DFT results

- Ge7S3Se4 [R3m], R3m order with 14% unlike pairs: GGA-PBEsol energy relative to the R3m order with 29% unlike pairs 0.109 meV/atom
- trigonal HfPtSe6Ti [P3m1]: PBE+D3(BJ) density of states within about 0.2 eV of the Fermi level 0.226 states/eV per atom